Computed values

vdW-DF-C09 run on Ti2Mo2CN [I-4m2] finished: density of states within about 0.2 eV of the Fermi energy = 0.794 states/eV per atom
PET-OMat-S (machine-learned potential) run on Hf2ZrS3Se3 [P3m1], V_Hf^{0} defect (next to 6 S), pure-element reservoirs, 36-atom supercell (remark: doubtful: it includes the strain energy of another functional's geometry) finished: ΔE_f = 8.84 eV
HSE06+D3(BJ) run on wurtzite CdSe [P63mc] finished: calculated energy gap = 1.51 eV; vs experiment: band gap = 1.7 eV (bulk)
PBE run on In4BAs2Sb3 [Cm], In_As^{0} defect (site 2 of 2), supercell of 30 atoms finished: density of states within about 0.4 eV of the Fermi energy = 0.240 states/eV per atom
PBE run on ScInN2 [R-3m], neutral N vacancy, under +2% of biaxial strain in the (0001) plane ({111} on the underlying cubic axes), 28-atom cell finished: calculated width of the largest electronic gap close to E_F = 1.386 eV, calculated HOMO-LUMO gap = 0.000 eV
PBEsol run on Hf2Si2PI [P4mm] finished: cell parameter a = 3.558 angstrom, c-axis lattice parameter = 8.885 angstrom, ρ = 8.430 g/cm3, average nearest-neighbor distance ⟨d_NN⟩ = 2.659 angstrom, mean bond length at the I site for 13-fold coordination = 3.308 angstrom
PBE0@PBE run on Bi2Te3 [R-3m] finished: calculated lowest direct bandgap = 0.973 eV; vs experiment: smallest direct gap = 0.18 eV
LDA run on CdBiS2Cl(001) [Pnma], film thickness 6.3 Å finished: calculated energy gap = 0.98 eV
PBEsol run on Ga5AlAs6 [P3m1], Zn_Ga defect (site 2 of 5), substitution level 1/15 finished: calculated width of the largest electronic gap close to E_F = 0.399 eV, calculated HOMO-LUMO gap = 0.000 eV
PBE0@PBE run on zinc-blende GaAs, As_Ga^{0} defect, supercell of 32 atoms finished: calculated width of the largest electronic gap close to E_F = 1.093 eV, calculated HOMO-LUMO gap = 1.093 eV; vs experiment: undoped GaAs (F-43m): band gap = 1.5 eV (0 K)
mBJ run on YScIn2N4 [Pmm2] finished: calculated width of the largest electronic gap close to E_F = 2.388 eV, calculated HOMO-LUMO gap = 2.388 eV
PBE+D3(BJ) run on SrCaO2 [P-6m2] finished: calculated lowest direct bandgap = 3.446 eV
PET-OMAD-S (machine-learned potential) run on GeSi3C3Sn [P3m1] finished: atomic volume = 13.9 Å³/atom
LDA run on BeCd4Zn3Te8 [Pm], Cu substituting for Zn (site 1 of 3), 1 in 6 finished: cell parameter a = 7.489 angstrom, unit-cell edge length b = 4.280 angstrom, c-axis lattice parameter = 14.32 angstrom, average distance from the impurity site to the 4 nearest atoms = 2.529 angstrom, relative change in volume per atom = -1.219 %
PBEsol run on HfZrTi2O8 [C222], Hf_Ti^{0} defect, pure-element reservoirs, 36-atom supercell (remark: doubtful) finished: ΔE_f = -1.19 eV
PBEsol run on InAlO2 [P63/mmc], neutral Al vacancy, 32-atom cell finished: average outward movement of the atoms coordinating the defect site = 0.167 angstrom, maximum host-atom displacement = 0.171 angstrom